ordered Cd0.2Zn0.8Te0.8S0.2 (space group Imm2, No. 44), vacant cadmium site by HSE06 => (−2/−1) double acceptor level above the valence band 0.57 eV, (−2/−1) double acceptor level below the conduction band 1.44 eV
rhombohedral LaAlO3, silicon-vacancy pair (Si_{Al}–Va_{Al}) by HSE06 (remark: the host may rearrange around Si_Al–v_Al(+1)) => magnetic moment (q = +1) 1 μB